Calculated properties

Q: What does r²SCAN give for Sr3Pd6Bi2Sb (No. 164)?
A: The calculated band gap Eg is 0.00 eV.

Q: What does HSE06 give for RbKZnSn (No. 11)?
A: The calculated band gap Eg is 0.70 eV.

Task: estimate the HSE06 result for BePuO4(OH) (No. 15).
Answer: calculated band gap Eg 2.94 eV

Task: estimate the HSE06 result for Rb2KRuO4 (No. 5).
Answer: calculated band gap Eg 2.18 eV

Task: estimate the HSE06 result for sodium tetrafluoroferrate(III) (NaFeF4) (No. 14).
Answer: calculated band gap Eg 5.16 eV

Q: What does HSE06 give for Pa2N2S (No. 164)?
A: The calculated band gap Eg is 0.30 eV.

Task: estimate the HSE06 result for Li2CaGeCl6 (C2/c).
Answer: calculated band gap Eg 5.18 eV

Task: estimate the r2SCAN+rVV10 result for Na3CeCl7 (No. 8).
Answer: calculated band gap Eg 1.02 eV

Task: estimate the r²SCAN result for Au5InSi (No. 123).
Answer: calculated band gap Eg 0.00 eV

Q: What does r²SCAN give for Zr2CuIn (No. 123)?
A: The calculated band gap Eg is 0.00 eV.

Task: estimate the HSE06 result for GaGeBr5 (Cc).
Answer: calculated band gap Eg 3.19 eV

Task: estimate the HSE06 result for C16H13BrN2O2 (P-1).
Answer: calculated band gap Eg 4.84 eV

Q: What does r²SCAN give for CoZnSb (F-43m)?
A: The calculated band gap Eg is 0.00 eV.

Q: What does r²SCAN give for Ca2In7Sn2 (No. 12)?
A: The calculated band gap Eg is 0.00 eV.

Q: What does HSE06 give for LaY5P6 (No. 12)?
A: The calculated band gap Eg is 0.00 eV.

Task: estimate the r²SCAN result for ZrNi6Sn (No. 123).
Answer: calculated band gap Eg 0.00 eV

Q: What does HSE06 give for Ba2InBi2 (No. 36)?
A: The calculated band gap Eg is 0.00 eV.

Q: What does HSE06 give for CsLaTe2 (No. 166)?
A: The calculated band gap Eg is 2.21 eV.

Task: estimate the HSE06 result for Na6IrO6 (No. 148).
Answer: calculated band gap Eg 2.36 eV

Q: What does HSE06 give for CsNaPaCl6 (No. 163)?
A: The calculated band gap Eg is 3.48 eV.

Q: What does HSE06 give for TlCoNbS3 (No. 11)?
A: The calculated band gap Eg is 0.88 eV.

Task: estimate the HSE06 result for Y6Si2TeS3 (No. 12).
Answer: calculated band gap Eg 0.00 eV

Task: estimate the r²SCAN result for Y4Mg (No. 166).
Answer: calculated band gap Eg 0.00 eV

Q: What does HSE06 give for Tl2PbMnCl6 (No. 2)?
A: The calculated band gap Eg is 4.10 eV.